r2SCAN+rVV10 run on Ca3PbSe4 [Pm-3m] finished: E_f = -1.91 eV per atom